Compound  Case  Theory  d_min(Ru–Ru) [Å]  Maximum bond distance r_max(Ru–Ru) [Å]  Surface–adsorbate Ru–N bond length [Å]
O-precovered Ru(0001) (0.25 ML, hcp sites, 2×2)  surface Ru atom (bonded to 9 Ru, and to N of the adsorbate; 1.2 Å below the adsorbate-free surface's top heavy atom) beside intact adsorbed (3-aminopropyl)triethoxysilane, θ = 0.57 nm⁻²  r2SCAN+rVV10  2.60  2.72  2.25